First-principles data

When Ge3Si5 in P3m1 is calculated with PBEsol, the cell parameter a is 3.893 angstrom, the lattice constant c is 12.85 angstrom, the mass per unit volume is 3.528 g/cm^3, the nearest-neighbor distance averaged over all atoms is 2.384 angstrom, the shortest Si–neighbor distance in the first coordination shell is 2.367 angstrom and the first-shell Si bond distance (max.) is 2.421 angstrom.